First-principles data

r2SCAN+rVV10 run on InZr4Se8 (R-3m) finished: transport spin polarisation Pt (negative for minority spin) = 0.00 %, √⟨v_F²⟩ = 3.53 10⁵ m/s, ωp,min over all directions = 0.75 eV, ρλ = 46.7 10⁻¹⁶ Ω m², ρ × λ (best axis) = 33.2 10⁻¹⁶ Ω m², resistivity × electron MFP, worst axis = 242.0 10⁻¹⁶ Ω m²
r2SCAN+DMFT at 600 K with no U on the anions run on tetragonal TiTaO4 (I41md) finished: threshold energy hν for an absorption coefficient of 5 per μm (insulator, DMFT) = 1.5 eV, solar absorptance αs of the 200 nm insulating film (DMFT) = 48 %, DMFT absorption coefficient at 633 nm = 4.9 per μm, reflectance at a wavelength of 633 nm from dynamical mean-field theory = 17 %
AMSET without the carriers' screening of phonons (r2SCAN's bands fitted to HSE06's, with spin-orbit coupling) run on monoclinic CdZn2O3 (Cc) finished: relative contribution of polar optical phonons to hole scattering in the pure crystal at 600 K = 80 %, p-type power factor anisotropy at 600 K (AMSET, best-axis peak over worst-axis value at the same doping) = 1.1, maximum p-type power factor along the best axis at 600 K from AMSET = 13.0 μW/(cm K²), p-type conductivity at p = 10¹⁹ cm⁻³ and 600 K (AMSET) = 5 S/cm, hole drift mobility μ computed using AMSET at a carrier density of 10¹⁹ cm⁻³ and 600 K = 3 cm² V⁻¹ s⁻¹
r²SCAN run on trigonal Ho3Cu2Ga4 (P3m1) (remark: 4f levels left out) finished: computed band gap = 0.00 eV
G₀W₀@r2SCAN run on monoclinic Cd2SbAs2I (C2/c) finished: G0W0 onset of fast impact ionisation for electrons = 4.6 eV, computed G₀W₀ QP energy gap taken as input to the ionization rates = 1.77 eV, G0W0 onset energy for rapid impact ionization by hot holes = 3.8 eV, G0W0 electron lifetime at 15 eV above the CBM = 0.51 fs
r²SCAN run on orthorhombic ScAg3 (Pmmn) finished: principal plasma energy ratio ħω_p,mid/ħω_p,max = 0.91, planar-surface αs = 40 %, daylight transmittance at a film thickness of 10 nm = 36 %, plasmonic FOM (−Re ε/Im ε) at 633 nm = 0.33, reflectance (633 nm) = 58 %, difference in %R between polarizations (λ = 633 nm) = 13 points
r2SCAN+rVV10 run on monoclinic bismuth disulfide (C2/m) finished: atomic volume = 24.0 Å³/atom
r²SCAN run on PrAl3(BO3)4 (R32) finished: κ_lat along the a axis at 300 K from the phonon Boltzmann equation in r2SCAN = 10.69 W/m·K, r2SCAN lattice thermal conductivity κL in the b direction at 300 K from the phonon Boltzmann equation = 10.69 W/m·K, phonon thermal conductivity along the c axis at 300 K from r2SCAN Boltzmann transport calculations = 10.12 W/m·K, MFP below which phonons contribute 50% of κ_lat at 300 K (r²SCAN, BTE) = 24.8 nm, κL (avg., isotopically pure, 300 K, r2SCAN-BTE) = 10.55 W/m·K, Γ_4ph/Γ_total of heat-carrying phonons at 300 K (r2SCAN, BTE) = 7.3 %
r2SCAN+rVV10 with independent particles and HSE06's gap, at long wavelengths run on orthorhombic Rb2LiNbS4 (Fddd) finished: long-wavelength birefringence in the independent-particle approximation = 0.070, static refractive index in the independent-particle approximation = 2.06
Boltzmann equation in the hybrid HSE06 run on monoclinic hafnium dioxide finished: wave-like tunneling fraction of κL at 300 K from the Boltzmann transport equation with HSE06 = 2.90 %, lattice thermal conductivity anisotropy ratio κ_max/κ_min at 300 K (BTE, HSE06) = 1.28, min. principal κL (300 K, BTE, HSE06) = 10.32 W/m·K, mean frequency-normalised phonon linewidth at 300 K from HSE06 Boltzmann transport = 1.42 %, orientation-averaged phonon thermal conductivity at 300 K calculated with the HSE06 hybrid functional = 12.13 W/m·K; vs experiment: thermal conductivity = 1.14 W/(m K) (monoclinic)
time-dependent r2SCAN run on rhombohedral ordered ZnSe0.8S0.2 (R3m) finished: main peak position of the TDDFT energy-loss function = 16.6 eV
Boltzmann equation in r2SCAN+rVV10 run on monoclinic ordered Sc2Te2.5S0.5 (C2/m) finished: relative coherence contribution to the lattice thermal conductivity at 300 K (BTE, r2SCAN) = 4.71 %, mean relative phonon linewidth at 300 K (dispersion-corrected r2SCAN) = 2.3 %
r²SCAN run on hexagonal vanadium monosulfide (P63/mmc) finished: calculated density = 4.40 g/cm^3, decomposition energy ΔEd (compound minus competing phases) = -95 meV/atom, cohesive energy (E_coh) = 5.13 eV per atom; vs experiment: density = 4.89 g/cm³ (hexagonal, theoretical density)
r²SCAN run on orthorhombic TmCoSi2 (Cmcm) finished: principal plasma energy ratio ħω_p,mid/ħω_p,max = 0.86, planar-surface αs = 46 %, daylight transmittance at a film thickness of 10 nm = 38 %, plasmonic FOM (−Re ε/Im ε) at 633 nm = 0.00, reflectance (633 nm) = 45 %, difference in %R between polarizations (λ = 633 nm) = 9 points
r²SCAN run on orthorhombic Ba4Au3Ga (Pmm2) finished: atomic volume = 34.2 Å³/atom
PBEsol run on cubic ZrMo3N4 (Pm-3m), wavelength: 633, thickness: 10 finished: yellowness (b*) = 13, C*ab = 16, planar-surface αs = 20 %, daylight transmittance at a film thickness of 10 nm = 39 %, spectral bandwidth of optical hyperbolicity = 0.00 eV, difference in %R between polarizations (λ = 633 nm) = 0 points